Relaxed structures from a DFT study of Cu on Au's site at the 1/2⟨110⟩ 60° dislocation in Au (Fm-3m)

They can include metastable forms and reference structures, such as a clean host or a free molecule. Learned potentials proposed many of the starting structures, and made any amorphous part.

The defect in the dipole's cell (Au629Cu), relaxed in PBEsol with the first 423 atoms held:
630
Lattice="43.9403 0 -0.7218 1.2405 28.2963 0.7132 0 0 8.6613" pbc="T T T"
Au 20.598 1.246 -0.286
Au 22.343 3.484 -0.265
Au 42.462 10.467 -0.264
Au 44.093 12.923 -0.321
Au 29.203 5.614 -0.243
Au 34.266 5.583 -0.192
Au 24.117 5.735 -0.234
Au 30.933 7.942 -0.177
Au 25.957 8.037 -0.189
Au 40.888 8.031 -0.162
Au 37.557 10.347 -0.157
Au 39.202 12.779 -0.186
Au 41.219 1.049 -0.068
Au 39.33 5.637 -0.109
Au 35.922 7.942 -0.146
Au 32.637 10.303 -0.128
Au 27.719 10.375 -0.126
Au 42.842 3.41 -0.025
Au 24.541 12.894 -0.036
Au 21.354 15.452 0.074
Au 19.93 20.302 0.224
Au 3.418 10.666 0.269
Au 1.867 8.208 0.388
Au 1.799 15.387 0.369
Au 20.11 27.293 0.397
Au 0.494 5.775 0.713
Au 44.384 24.811 0.692
Au 2.457 1.239 0.805
Au 4.097 3.591 0.917
Au 7.662 1.351 1.085
Au 18.012 1.334 1.193
Au 12.848 1.4 1.218
Au 19.751 3.582 1.217
Au 31.735 5.588 1.218
Au 26.666 5.664 1.198
Au 21.545 5.822 1.233
Au 5.761 5.899 1.224
Au 43.357 8.107 1.224
Au 40.011 10.398 1.245
Au 41.647 12.837 1.196
Au 43.294 15.285 1.17
Au 9.334 3.659 1.262
Au 14.542 3.7 1.284
Au 36.798 5.597 1.295
Au 16.305 5.97 1.303
Au 33.429 7.931 1.283
Au 28.44 7.978 1.257
Au 38.409 7.977 1.301
Au 23.492 8.119 1.263
Au 18.646 8.322 1.307
Au 30.175 10.324 1.317
Au 35.1 10.313 1.308
Au 25.274 10.454 1.323
Au 43.805 1.14 1.448
Au 40.27 3.332 1.357
Au 41.872 5.698 1.374
Au 11.007 5.981 1.366
Au 9.122 8.33 1.445
Au 13.89 8.419 1.369
Au 20.42 10.669 1.357
Au 15.572 10.831 1.417
Au 22.11 13.006 1.426
Au 10.721 10.801 1.496
Au 12.356 13.234 1.533
Au 17.24 13.196 1.471
Au 18.917 15.545 1.533
Au 4.005 22.616 1.545
Au 2.067 27.171 1.468
Au 5.866 10.718 1.619
Au 7.485 13.149 1.627
Au 9.132 15.587 1.625
Au 14.023 15.634 1.564
Au 20.619 17.889 1.6
Au 10.79 18.008 1.618
Au 15.715 18.008 1.606
Au 7.477 20.34 1.625
Au 12.456 20.394 1.639
Au 9.081 22.722 1.625
Au 5.604 24.982 1.56
Au 7.237 27.334 1.633
Au 4.296 8.295 1.67
Au 4.246 15.476 1.737
Au 5.88 17.917 1.686
Au 2.531 20.204 1.712
Au 17.445 20.357 1.665
Au 14.144 22.739 1.703
Au 19.211 22.674 1.725
Au 10.732 25.063 1.705
Au 0.971 10.565 1.813
Au 2.598 13.026 1.765
Au 0.98 17.745 1.847
Au 20.953 24.951 1.775
Au 15.841 25.058 1.786
Au 12.407 27.382 1.825
Au 17.54 27.356 1.858
Au 43.414 27.073 2.108
Au 1.488 3.501 2.22
Au 3.093 5.848 2.314
Au 5.052 1.319 2.366
Au 20.598 1.246 2.601
Au 10.262 1.38 2.627
Au 22.343 3.484 2.622
Au 6.723 3.623 2.591
Au 29.203 5.614 2.644
Au 42.462 10.467 2.623
Au 44.093 12.923 2.566
Au 44.024 20.101 2.555
Au 15.429 1.388 2.66
Au 11.938 3.695 2.737
Au 17.148 3.66 2.698
Au 34.266 5.583 2.695
Au 24.117 5.735 2.653
Au 18.942 5.908 2.709
Au 30.933 7.942 2.711
Au 35.922 7.942 2.741
Au 25.957 8.037 2.698
Au 40.888 8.031 2.725
Au 21.054 8.219 2.725
Au 37.557 10.347 2.73
Au 39.202 12.779 2.701
Au 41.219 1.049 2.819
Au 39.33 5.637 2.779
Au 8.383 5.939 2.796
Au 13.651 5.997 2.784
Au 11.514 8.386 2.846
Au 16.263 8.397 2.781
Au 32.637 10.303 2.759
Au 27.719 10.375 2.761
Au 22.843 10.556 2.78
Au 17.998 10.77 2.828
Au 42.842 3.41 2.863
Au 13.146 10.839 2.897
Au 24.541 12.894 2.851
Au 19.678 13.114 2.891
Au 14.798 13.238 2.943
Au 1.439 22.538 2.922
Au 3.031 24.902 2.941
Au 6.713 8.3 2.967
Au 8.297 10.752 2.992
Au 9.92 13.196 3.019
Au 21.354 15.452 2.961
Au 11.576 15.624 3.033
Au 16.472 15.608 2.99
Au 18.173 17.963 3.049
Au 6.548 22.679 3.028
Au 4.653 27.264 2.984
Au 5.044 13.1 3.134
Au 6.69 15.538 3.118
Au 8.333 17.971 3.086
Au 13.252 18.023 3.052
Au 4.998 20.283 3.091
Au 19.93 20.302 3.111
Au 9.963 20.378 3.069
Au 14.952 20.387 3.098
Au 11.613 22.74 3.112
Au 8.168 25.039 3.072
Au 3.418 10.666 3.156
Au 3.428 17.845 3.199
Au 16.676 22.719 3.165
Au 18.393 25.019 3.232
Au 13.289 25.069 3.204
Au 9.827 27.364 3.191
Au 1.867 8.208 3.275
Au 1.799 15.387 3.256
Au 20.11 27.293 3.284
Au 14.975 27.384 3.3
Au 0.494 5.775 3.6
Au 44.384 24.811 3.579
Au 2.457 1.239 3.692
Au 4.097 3.591 3.804
Au 7.662 1.351 3.972
Au 18.012 1.334 4.08
Au 12.848 1.4 4.105
Au 19.751 3.582 4.104
Au 9.334 3.659 4.149
Au 31.735 5.588 4.105
Au 26.666 5.664 4.085
Au 21.545 5.822 4.12
Au 5.761 5.899 4.111
Au 28.44 7.978 4.144
Au 43.357 8.107 4.111
Au 40.011 10.398 4.132
Au 41.647 12.837 4.083
Au 43.294 15.285 4.057
Au 40.27 3.332 4.244
Au 14.542 3.7 4.171
Au 36.798 5.597 4.182
Au 16.305 5.97 4.191
Au 33.429 7.931 4.17
Au 38.409 7.977 4.188
Au 23.492 8.119 4.15
Au 18.646 8.322 4.194
Au 30.175 10.324 4.204
Au 35.1 10.313 4.195
Au 25.274 10.454 4.21
Au 20.42 10.669 4.245
Au 43.805 1.14 4.335
Au 41.872 5.698 4.261
Au 11.007 5.981 4.253
Au 9.122 8.33 4.332
Au 13.89 8.419 4.257
Au 15.572 10.831 4.304
Au 22.11 13.006 4.313
Au 10.721 10.801 4.383
Au 12.356 13.234 4.42
Au 17.24 13.196 4.358
Au 18.917 15.545 4.42
Au 4.005 22.616 4.433
Au 5.604 24.982 4.447
Au 2.067 27.171 4.355
Au 5.866 10.718 4.506
Au 7.485 13.149 4.514
Au 9.132 15.587 4.512
Au 14.023 15.634 4.451
Au 20.619 17.889 4.487
Au 10.79 18.008 4.505
Au 15.715 18.008 4.493
Au 7.477 20.34 4.512
Au 12.456 20.394 4.526
Au 9.081 22.722 4.512
Au 7.237 27.334 4.52
Au 4.296 8.295 4.557
Au 4.246 15.476 4.624
Au 5.88 17.917 4.573
Au 2.531 20.204 4.599
Au 17.445 20.357 4.552
Au 14.144 22.739 4.59
Au 19.211 22.674 4.612
Au 10.732 25.063 4.592
Au 0.971 10.565 4.7
Au 2.598 13.026 4.652
Au 0.98 17.745 4.734
Au 20.953 24.951 4.662
Au 15.841 25.058 4.673
Au 12.407 27.382 4.712
Au 17.54 27.356 4.746
Au 43.414 27.073 4.996
Au 1.488 3.501 5.107
Au 3.093 5.848 5.201
Au 5.052 1.319 5.253
Au 44.024 20.101 5.442
Au 20.598 1.246 5.488
Au 10.262 1.38 5.514
Au 15.429 1.388 5.547
Au 22.343 3.484 5.51
Au 6.723 3.623 5.478
Au 29.203 5.614 5.531
Au 24.117 5.735 5.54
Au 42.462 10.467 5.51
Au 44.093 12.923 5.453
Au 11.938 3.695 5.624
Au 17.148 3.66 5.586
Au 34.266 5.583 5.582
Au 18.942 5.908 5.596
Au 30.933 7.942 5.598
Au 35.922 7.942 5.628
Au 25.957 8.037 5.586
Au 40.888 8.031 5.612
Au 21.054 8.219 5.612
Au 32.637 10.303 5.647
Au 37.557 10.347 5.617
Au 27.719 10.375 5.648
Au 39.202 12.779 5.588
Au 41.219 1.049 5.706
Au 39.33 5.637 5.666
Au 8.383 5.94 5.683
Au 13.651 5.997 5.671
Au 11.514 8.386 5.733
Au 16.263 8.397 5.668
Au 22.843 10.556 5.667
Au 17.998 10.77 5.715
Au 24.541 12.894 5.738
Au 42.842 3.41 5.75
Au 13.145 10.839 5.784
Au 19.678 13.114 5.778
Au 14.798 13.238 5.83
Au 21.354 15.452 5.848
Au 1.439 22.538 5.809
Au 3.031 24.902 5.828
Au 6.713 8.3 5.855
Au 8.297 10.752 5.879
Au 9.92 13.196 5.906
Au 11.576 15.624 5.92
Au 16.472 15.608 5.877
Au 13.252 18.023 5.939
Au 18.173 17.963 5.936
Au 6.548 22.679 5.916
Au 4.653 27.264 5.871
Au 3.418 10.666 6.043
Au 5.044 13.1 6.021
Au 6.69 15.538 6.005
Au 8.333 17.971 5.973
Au 4.998 20.283 5.978
Au 19.93 20.302 5.998
Au 9.963 20.378 5.956
Au 14.952 20.387 5.985
Au 11.613 22.74 5.999
Au 8.168 25.039 5.959
Au 1.799 15.387 6.143
Au 3.428 17.845 6.086
Au 16.676 22.719 6.052
Au 18.393 25.019 6.119
Au 13.289 25.069 6.091
Au 9.827 27.364 6.078
Au 1.867 8.208 6.162
Au 20.11 27.293 6.171
Au 14.975 27.384 6.187
Au 0.494 5.775 6.487
Au 44.384 24.811 6.466
Au 2.457 1.239 6.579
Au 4.097 3.591 6.692
Au 7.662 1.351 6.859
Au 43.294 15.285 6.944
Au 18.012 1.334 6.968
Au 12.848 1.4 6.992
Au 19.751 3.582 6.991
Au 9.334 3.659 7.037
Au 31.735 5.588 6.992
Au 26.666 5.664 6.973
Au 21.545 5.822 7.007
Au 5.761 5.899 6.998
Au 28.44 7.978 7.031
Au 23.492 8.119 7.038
Au 43.357 8.107 6.999
Au 40.011 10.398 7.019
Au 41.647 12.837 6.971
Au 40.27 3.332 7.131
Au 14.542 3.7 7.058
Au 36.798 5.597 7.069
Au 41.872 5.698 7.149
Au 11.007 5.981 7.14
Au 16.305 5.97 7.078
Au 33.429 7.931 7.057
Au 38.409 7.977 7.075
Au 18.646 8.322 7.081
Au 13.89 8.419 7.144
Au 30.175 10.324 7.091
Au 35.1 10.313 7.083
Au 25.274 10.454 7.098
Au 20.42 10.669 7.131
Au 43.805 1.14 7.223
Au 9.122 8.33 7.219
Au 15.572 10.831 7.191
Au 22.11 13.006 7.2
Au 17.24 13.196 7.245
Au 2.067 27.171 7.242
Au 10.721 10.801 7.27
Au 12.356 13.234 7.307
Au 18.917 15.545 7.307
Au 14.023 15.634 7.338
Au 4.005 22.616 7.32
Au 5.604 24.982 7.334
Au 4.296 8.295 7.444
Au 5.866 10.718 7.393
Au 7.485 13.149 7.402
Au 9.132 15.587 7.399
Au 20.619 17.889 7.374
Au 10.79 18.008 7.392
Au 15.715 18.008 7.38
Au 7.477 20.34 7.399
Au 12.456 20.394 7.413
Au 17.445 20.357 7.439
Au 9.081 22.722 7.399
Au 7.237 27.334 7.407
Au 2.598 13.026 7.539
Au 4.246 15.476 7.511
Au 5.88 17.917 7.461
Au 2.531 20.204 7.486
Au 14.144 22.739 7.477
Au 19.211 22.674 7.499
Au 20.953 24.951 7.549
Au 10.732 25.063 7.479
Au 0.971 10.565 7.586
Au 0.98 17.745 7.621
Au 15.841 25.058 7.56
Au 12.407 27.382 7.599
Au 17.54 27.356 7.633
Au 43.414 27.073 7.883
Au 1.488 3.502 7.994
Au 5.052 1.319 8.14
Au 3.093 5.848 8.088
Au 44.024 20.101 8.33
Au 10.262 1.38 8.401
Au 15.429 1.388 8.434
Au 6.723 3.623 8.365
Au 11.938 3.695 8.511
Au 17.148 3.66 8.472
Au 18.942 5.908 8.483
Au 21.054 8.219 8.499
Au 8.383 5.939 8.569
Au 13.651 5.997 8.558
Au 11.514 8.386 8.62
Au 16.263 8.397 8.555
Au 22.843 10.556 8.554
Au 17.998 10.77 8.602
Au 6.713 8.3 8.741
Au 13.146 10.839 8.671
Au 19.678 13.114 8.665
Au 14.798 13.238 8.717
Au 1.439 22.538 8.695
Au 3.031 24.902 8.715
Au 8.297 10.752 8.766
Au 9.92 13.196 8.793
Au 11.576 15.624 8.807
Au 16.472 15.608 8.764
Au 13.252 18.023 8.826
Au 18.173 17.963 8.823
Au 9.963 20.378 8.843
Au 6.548 22.679 8.802
Au 8.168 25.039 8.846
Au 4.653 27.264 8.757
Au 5.044 13.1 8.908
Au 6.69 15.538 8.892
Au 8.333 17.971 8.86
Au 4.998 20.283 8.865
Au 14.952 20.387 8.872
Au 11.613 22.74 8.886
Au 16.676 22.719 8.939
Au 3.428 17.845 8.973
Au 18.393 25.019 9.006
Au 13.289 25.069 8.977
Au 9.827 27.364 8.965
Au 14.975 27.384 9.074
Au 30.897 0.943 -0.379
Au 25.765 1.041 -0.358
Au 36.042 0.951 -0.278
Au 27.481 3.315 -0.308
Au 32.586 3.255 -0.284
Au 37.706 3.277 -0.156
Au 40.847 15.216 -0.2
Au 42.47 17.648 -0.218
Au 29.425 12.73 -0.065
Au 34.315 12.704 -0.106
Au 35.971 15.123 -0.089
Au 37.592 17.567 -0.058
Au 31.098 15.108 -0.015
Au 26.218 15.228 0.035
Au 32.739 17.528 0.032
Au 39.173 20.025 -0.025
Au 27.898 17.566 0.098
Au 23.052 17.791 0.144
Au 29.62 19.928 0.146
Au 34.381 19.938 0.086
Cu 32.214 22.37 0.149
Au 37.455 22.374 0.122
Au 24.839 20.127 0.201
Au 26.958 22.426 0.215
Au 33.884 24.585 0.185
Au 28.732 24.663 0.225
Au 21.762 22.608 0.272
Au 39.133 24.688 0.314
Au 23.533 24.858 0.303
Au 30.445 26.936 0.264
Au 35.595 26.927 0.288
Au 25.278 27.091 0.324
Au 40.814 26.993 0.542
Au 42.772 22.467 0.582
Au 33.466 0.94 1.092
Au 28.333 0.974 1.066
Au 23.186 1.139 1.118
Au 30.033 3.273 1.136
Au 35.143 3.258 1.211
Au 24.921 3.387 1.151
Au 38.634 0.979 1.278
Au 36.759 12.732 1.304
Au 38.406 15.169 1.305
Au 40.022 17.602 1.318
Au 41.593 20.023 1.276
Au 31.87 12.701 1.361
Au 26.979 12.795 1.392
Au 33.532 15.108 1.394
Au 35.167 17.52 1.435
Au 28.657 15.142 1.455
Au 23.786 15.341 1.499
Au 30.327 17.519 1.512
Au 32.002 20.019 1.532
Au 36.766 19.988 1.493
Au 25.475 17.675 1.568
Au 27.246 20.016 1.622
Au 34.799 22.334 1.556
Au 29.639 22.355 1.603
Au 31.35 24.61 1.618
Au 36.517 24.648 1.648
Au 22.398 20.227 1.661
Au 40.101 22.417 1.676
Au 24.338 22.522 1.692
Au 26.131 24.753 1.707
Au 33.023 26.924 1.702
Au 27.866 26.996 1.732
Au 38.201 26.961 1.821
Au 22.69 27.199 1.807
Au 41.77 24.723 1.986
Au 30.897 0.945 2.508
Au 25.766 1.041 2.53
Au 36.048 0.957 2.608
Au 27.482 3.315 2.579
Au 32.586 3.256 2.603
Au 37.708 3.279 2.731
Au 40.847 15.216 2.687
Au 42.47 17.648 2.67
Au 29.425 12.729 2.822
Au 34.315 12.703 2.78
Au 35.97 15.124 2.798
Au 37.591 17.567 2.829
Au 31.098 15.106 2.871
Au 26.219 15.229 2.922
Au 32.74 17.523 2.914
Au 39.175 20.023 2.862
Au 27.899 17.568 2.985
Au 23.052 17.791 3.032
Au 29.637 19.937 3.03
Au 34.37 19.933 2.973
Au 32.238 22.361 3.002
Au 37.477 22.377 3.007
Au 24.84 20.128 3.089
Au 26.947 22.43 3.101
Au 33.945 24.642 3.078
Au 28.741 24.664 3.107
Au 21.761 22.608 3.158
Au 39.145 24.692 3.2
Au 23.534 24.859 3.19
Au 30.447 26.94 3.151
Au 35.615 26.944 3.175
Au 25.279 27.091 3.211
Au 40.819 26.996 3.429
Au 42.775 22.468 3.469
Au 33.469 0.944 3.98
Au 28.334 0.974 3.955
Au 23.185 1.14 4.005
Au 30.034 3.271 4.024
Au 24.92 3.387 4.038
Au 35.145 3.26 4.099
Au 38.638 0.983 4.166
Au 31.87 12.7 4.248
Au 36.759 12.732 4.191
Au 38.406 15.168 4.192
Au 40.022 17.601 4.205
Au 41.594 20.023 4.164
Au 26.979 12.795 4.279
Au 28.657 15.142 4.342
Au 33.534 15.102 4.281
Au 35.165 17.521 4.323
Au 23.786 15.341 4.386
Au 30.326 17.512 4.398
Au 32.003 19.946 4.45
Au 36.764 19.988 4.378
Au 25.477 17.676 4.455
Au 27.252 20.019 4.505
Au 22.398 20.227 4.548
Au 34.862 22.341 4.452
Au 29.584 22.359 4.505
Au 31.337 24.633 4.528
Au 36.544 24.661 4.538
Au 40.107 22.419 4.565
Au 24.332 22.523 4.58
Au 26.133 24.754 4.595
Au 33.026 26.934 4.591
Au 27.87 26.994 4.619
Au 38.212 26.969 4.71
Au 22.69 27.199 4.694
Au 41.771 24.725 4.874
Au 30.898 0.942 5.398
Au 25.765 1.041 5.416
Au 36.049 0.958 5.496
Au 27.481 3.315 5.467
Au 32.586 3.255 5.491
Au 37.708 3.279 5.619
Au 40.847 15.216 5.575
Au 42.47 17.648 5.557
Au 29.424 12.729 5.709
Au 34.315 12.702 5.669
Au 35.97 15.124 5.685
Au 37.591 17.567 5.715
Au 39.175 20.024 5.748
Au 31.098 15.103 5.759
Au 26.219 15.229 5.809
Au 32.742 17.514 5.81
Au 27.899 17.569 5.873
Au 23.052 17.791 5.918
Au 29.637 19.937 5.921
Au 34.37 19.936 5.864
Au 37.475 22.378 5.9
Au 24.839 20.128 5.973
Au 26.948 22.43 5.991
Au 32.228 22.362 5.954
Au 21.761 22.608 6.047
Au 33.945 24.642 5.955
Au 28.743 24.662 6.004
Au 30.451 26.933 6.044
Au 39.141 24.694 6.09
Au 23.533 24.859 6.077
Au 35.616 26.945 6.064
Au 25.279 27.091 6.098
Au 40.816 26.996 6.318
Au 42.772 22.468 6.357
Au 28.334 0.973 6.84
Au 33.466 0.939 6.868
Au 23.185 1.139 6.891
Au 30.034 3.272 6.911
Au 24.921 3.387 6.925
Au 35.143 3.258 6.987
Au 38.634 0.98 7.054
Au 31.87 12.7 7.136
Au 36.759 12.732 7.078
Au 38.406 15.169 7.079
Au 40.022 17.602 7.092
Au 41.592 20.024 7.051
Au 26.979 12.795 7.166
Au 28.657 15.142 7.229
Au 33.533 15.104 7.169
Au 35.167 17.52 7.211
Au 23.785 15.341 7.273
Au 30.327 17.517 7.285
Au 25.475 17.675 7.342
Au 36.766 19.988 7.262
Au 34.8 22.339 7.349
Au 27.245 20.016 7.39
Au 32 20.008 7.367
Au 22.398 20.227 7.435
Au 29.636 22.353 7.406
Au 31.353 24.596 7.444
Au 36.517 24.652 7.429
Au 40.097 22.418 7.452
Au 24.338 22.522 7.467
Au 26.131 24.752 7.482
Au 33.024 26.919 7.482
Au 27.866 26.995 7.505
Au 38.2 26.962 7.599
Au 22.69 27.199 7.582
Au 41.767 24.724 7.761
